First-principles data

BiBa3As (space group Cmmm) was studied in r2SCAN+rVV10, where its ε″ (interband, 3 eV) equals 9.3 and its ε″ (interband, 5 eV) equals 6.6. Within r2SCAN meta-GGA, ScMg3Ni4 (space group P4/mmm) is found to have an ε″ (interband, 3 eV) of 12 and an ε″ (interband, 5 eV) of 5.5. Within r2SCAN meta-GGA, Ga2AuMg (space group Cmcm) is found to have an ε″ (interband, 0.5 eV) of 36, an ε″ (interband, 0.75 eV) of 36, an ε″ (interband, 1 eV) of 32, an ε″ (interband, 1.25 eV) of 34, an ε″ (interband, 1.5 eV) of 31 and an ε″ (interband, 2 eV) of 26. Within r2SCAN meta-GGA, CuMgLa (space group P-62m) is found to have an ε″ (interband, 0.5 eV) of 106, an ε″ (interband, 0.75 eV) of 48, an ε″ (interband, 1 eV) of 37, an ε″ (interband, 1.25 eV) of 29, an ε″ (interband, 1.5 eV) of 27 and an ε″ (interband, 2 eV) of 14.